Computed values

1. K3SbSe4 (potassium tetraselenoantimonate) in R3c: PET-OMAD-S+D3(BJ) (machine-learned potential) (remark: doubtful) E_form -0.85 eV atom⁻¹
2. WNbO4 in P-6m2: r2SCAN+D3(BJ) (remark: doubtful: it includes the strain energy of another functional's geometry) E_form -2.20 eV atom⁻¹